Within SOGGA, ordered ZnS0.25Te0.75 (1 0 0) (space group I-42m) (film thickness 14.7 Å) is found to have a conduction band minimum below the vacuum level of 3.76 eV.
Within r2SCAN meta-GGA, a freestanding sheet of Hf2Zr2SnS10 (space group C2/m) (2 monolayers) is found to have a conduction band minimum below the vacuum level of 5.56 eV.